Calculated properties

CsLiTiSe3 (Cmcm), non-spin-polarized by r2SCAN+rVV10 => mass per unit volume 4.67 g/cm³, cohesive energy of the solid 3.95 eV atom⁻¹